Mn2HgTe3 in I-4m2, No. 119, spin polarisation off
functional: HSEsol
calculated bandgap energy: 0.0 eV

WMo2ReS8, 2D form, both in-plane lattice constants changed by -1.2%
functional: DFT-PBE
average nearest-neighbour interatomic distance: 2.394 Å
separation of the outermost nuclei along the surface normal: 3.208 Å
shortest Mo–neighbor distance in the first coordination shell: 2.390 Å
largest Mo–ligand distance in the first coordination shell: 2.457 Å